Relaxed structures from a DFT study of the aqueous oxidation of the Si-Si bond of Si(SiH3)F2-SiH3 (a cluster model of silicon) by H2O2; no further explicit waters, one-step oxidation

They can include metastable forms and fragments. Learned potentials proposed many of the starting structures.

The reactants' complex (2 F, 8 H, 2 O and 3 Si atoms, singlet), relaxed in B3LYP-D4 in a continuum of water:
15
pbc="F F F"
F -2.547 0.993 -0.119
Si -1.057 0.333 0.019
F -1.213 -0.523 1.408
Si 0.477 2.095 0.335
Si -0.849 -1.157 -1.794
O 1.596 -0.759 0.8
O 1.439 -1.229 2.149
H 1.009 2.061 1.719
H 1.58 1.953 -0.646
H -0.216 3.389 0.103
H 0.46 -1.855 -1.747
H -1.954 -2.148 -1.737
H -0.949 -0.369 -3.049
H 1.756 -1.582 0.301
H 0.467 -1.202 2.259

The products' complex (2 F, 8 H, 2 O and 3 Si atoms, singlet), relaxed in B3LYP-D4 in a continuum of water:
15
pbc="F F F"
F 2.424 0.611 -1.63
Si 1.302 0.342 -0.489
F 2.224 0.036 0.801
Si -0.007 2.26 -0.269
Si -0.638 -2.127 -0.704
O -0.498 -0.017 1.72
O 0.564 -1.014 -0.956
H 0.289 3.17 -1.405
H 0.322 2.947 1.002
H -1.438 1.883 -0.307
H -0.362 -2.902 0.526
H -1.949 -1.448 -0.608
H -0.626 -3.03 -1.877
H -1.461 -0.091 1.804
H -0.146 -0.619 2.392
